{"formula": "cubic BAs", "sg": "F-43m", "case": "S substitutional on As (SAs), q = +1", "xc": "HSE06", "sulfur–boron distance for the 4 closest boron neighbors [Å]": 2.02, "S–B bond-stretching force constant (4 nearest B neighbours) [eV/Å²]": 3.7}
{"formula": "cubic BN", "case": "S substitutional on N (SN), q = +1", "xc": "HSE06", "sulfur–boron distance for the 4 closest boron neighbors [Å]": 1.77, "S–B bond-stretching force constant (4 nearest B neighbours) [eV/Å²]": 18.5}